Task: estimate the DFT (r2SCAN) result for Ni4CuAgAl2 [Cmmm].
Answer: heat of formation -0.26 eV atom⁻¹

Q: What does DFT (r2SCAN) give for GaAl2AsP2 [Cm]?
A: The crystal density is 3.404 g/cm^3, the mean NN distance is 2.379 Å, the a is 12.98 Å, the lattice parameter b is 3.913 Å, the lattice parameter c is 5.533 Å and the β (conventional cell) is 115.2 degrees.

Q: What does WC give for KLiSe [P-6m2]?
A: The B0 is 24 GPa.

Task: estimate the PET-OMat-S (machine-learned potential) result for CeCuAl3 [Fmm2].
Answer: V/N 18.9 A^3/atom

Q: What does DFT (PBEsol) give for AgCuSn [Cc] (on the lattice of AgCuAl)?
A: The λe-ph is 0.252 and the electronic mean free path ℓ at 300 K is 16.77 nm.

Task: estimate the DFT (PBEsol) result for Cu3Ir [I4/mmm].
Answer: V/N 12.1 A^3/atom

Q: What does DFT (r2SCAN) give for NiAs-type titanium(II) sulfide (-3.6% uniaxial strain along [1-100], other dimensions held)?
A: The lowest ω_opt(Γ) (< 0 if imaginary) is 252.4 cm-1.

Q: What does PBEsol+SOC give for RbAgSnCl6 [P312] (remark: doubtful)?
A: The hole effective mass (harmonic mean over directions) is 4.131 m_e.